First-principles data

Within r²SCAN, Sr2Pd [Pnma] is found to have a ΔE_f of -0.4 eV/atom.

The (1 0 0) face of AuBiTe [#12] was studied in the study of adsorption in HSE06+D4 (starting from r²SCAN+rVV10's structures), where its energy of adsorption of hydrogen from D4-corrected HSE06 equals 0.39 eV.

ScCo3Al2 [P-3m1] was studied in r²SCAN, where its average vacancy-set energy equals 1.17 eV.

The (101̄3) face of Al₂Co₃Fe [#164] was studied in r²SCAN, where its WF equals 4.6 eV.

The (0 2 1) face of B₄CY₂ [#55] was studied in the study of adsorption in HSE06 (starting from r²SCAN's structures), where its E_ads(O) from HSE06 equals -2.649 eV.

Within r²SCAN+rVV10, BiO₆RuSr₂ [#12] is found to have a ΔE_f of -2.1 eV/atom.

Within r²SCAN, Ca3ZrSi2O9 [P21/c] is found to have a ΔE_f of -3.4 eV/atom.

Within PBEsol, SbSnTi [#70] (face: (0 1 1)) is found to have a γ_(011) for the most stable termination of 0.85 J/m2 and an electron work function ϕ of the (011) facet in its energetically favoured termination of 4.28 eV.

Within HSE06, InO₄Ta [#12] is found to have a total magnetic moment per atom of 0.0 μ_B/atom.

Within HSE06, BaCa₂O₇Ti₂ [#139] is found to have a calculated direct band gap of 3.57 eV.

The (112̄0) face of Ca₄NiO₆ [#167] (non-spin-polarized) was studied in r²SCAN, where its surface energy per unit area equals 1.1 J/m2.

Within r²SCAN+D4, Al₂Te₃ [#166] is found to have a K_0 of 32 GPa.

Within r²SCAN, ordered LiCd₀.₅Zn₀.₅P [#160] is found to have a ρ of 4.09 g cm⁻³, an energy above the lowest-energy combination of other phases of 17 meV/atom and a cohesive energy (E_coh) of 2.68 eV/atom.

Within HSE06, Ag₂AuS₄Sb [#121] is found to have a mean atomic volume of 24 Å^3/atom.

C₂FKO₄Sn [#14] was studied in r²SCAN+rVV10, where its K_0 equals 21 GPa.

Within r²SCAN, the (021) surface of Ca3Bi2O [Cmcm] is found to have a surface energy per unit area of 0.6 J/m2.